{"formula": "AlCo6P4", "sg": "P-6m2", "xc": "DFT (LDA)", "density of electronic states g(E) within roughly 0.4 eV on either side of the Fermi level [states/eV per atom]": 0.571}
{"formula": "ordered Ba0.5Ca0.5Mo2O4", "sg": "Amm2", "case": "uniaxial ε_[001] = +3.6%, ε⊥ = 0", "xc": "DFT (r2SCAN)", "density of electronic states g(E) within roughly 0.4 eV on either side of the Fermi level [states/eV per atom]": 0.317}
{"formula": "VIrRh2", "sg": "P4/mmm", "xc": "DFT (LDA)", "density of electronic states g(E) within roughly 0.4 eV on either side of the Fermi level [states/eV per atom]": 0.722}
{"formula": "Hf2TiMnAl3", "sg": "P6mm", "xc": "DFT (LDA)", "density of electronic states g(E) within roughly 0.4 eV on either side of the Fermi level [states/eV per atom]": 0.823, "highest spin moment of any atom [μB]": 0.012}
{"formula": "MgRh2In", "sg": "R-3m", "xc": "DFT (PBEsol)", "density of electronic states g(E) within roughly 0.4 eV on either side of the Fermi level [states/eV per atom]": 0.382, "highest zone-center phonon frequency of the computed cell [cm⁻¹]": 286.1}
{"formula": "TaNi2Al", "sg": "Immm", "xc": "hybrid DFT (HSE06)", "density of electronic states g(E) within roughly 0.4 eV on either side of the Fermi level [states/eV per atom]": 0.390}
{"formula": "copper germanium selenide", "sg": "P31m", "xc": "HSE12s", "density of electronic states g(E) within roughly 0.4 eV on either side of the Fermi level [states/eV per atom]": 0.265}
{"formula": "Nb2NiAl3", "sg": "P6_3/mmc", "xc": "DFT (PBEsol)", "density of electronic states g(E) within roughly 0.4 eV on either side of the Fermi level [states/eV per atom]": 0.485, "Hill shear modulus [GPa]": 113.3, "E_VRH [GPa]": 277.4, "elastic stiffness coefficient c11 [GPa]": 316.8, "elastic stiffness coefficient c12 [GPa]": 70.63, "elastic stiffness coefficient c13 [GPa]": 106.0}